With r2SCAN+SOC, we obtain for Zr substituting for Mg in AlB2-type MgB2 [P6/mmm] (1 in 24) (remark: doubtful: it includes the strain energy of another functional's geometry) a substitution energy of -2.3 eV. With HSE06 hybrid DFT, we obtain for S replacing O (SO) in AgNCO [R3̄, rhombohedral] (substitution level 1/6) a substitution energy of 0.7 eV. With LAK, we obtain for Cd substituting for Ti in AlB2-type TiB2 [P6/mmm] (1 in 8) (remark: doubtful: it includes the strain energy of another functional's geometry) a substitution energy of 6.9 eV. With HSE06 hybrid DFT, we obtain for Ti replacing Nb (TiNb) (next to 8 Nb) in RhNb₃ [P4/mmm, tetragonal] (substitution level 1/24) a substitution energy of 0.2 eV. Calculations on Ca replacing Ba (CaBa) in rhombohedral barium cyanamide (substitution level 1/12) with DFT (PBEsol) yield a substitution energy of -0.1 eV. Calculations on Cl replacing O (ClO) in Pb₂K₂O₃ [I2₁3, cubic] (substitution level 1/12) with DFT (PBEsol) yield a substitution energy of 1.2 eV. With rMS-RPBEl, we obtain for Cd replacing Ga (CdGa) in GaZnIrTi [F4̄3m, cubic] (substitution level 1/8) a substitution energy of 1.2 eV. With HSE06 hybrid DFT, we obtain for Sb substituting for P in Y8As4P3S [R-3m] (1 in 6) a substitution energy of 1.4 eV. Calculations on P substituting for Te (site 2 of 4) in WMo2Se2Te4 [P3m1] (1 in 28) with PET-OMat-S (machine-learned potential) (remark: doubtful: it includes the strain energy of another functional's geometry) yield a substitution energy of 0.2 eV. Calculations on In replacing Al (InAl) (next to 8 Al and 3 Mn) in γ2-Al₈Mn₅ [R3m, rhombohedral] (substitution level 1/16) with MACE-MPA-0 (machine-learned potential) yield a substitution energy of 1.1 eV. With PET-OMat-S (machine-learned potential), we obtain for Ti replacing Sc (TiSc) (8-fold site) in Ga₂ZnAgSc₄ [R3̄m, rhombohedral] (substitution level 1/16) a substitution energy of 0.7 eV. With DFT (PBEsol), we obtain for Si substituting for P (site 4 of 6) in In6AlP6As [P1] (1 in 12) a substitution energy of 1.8 eV.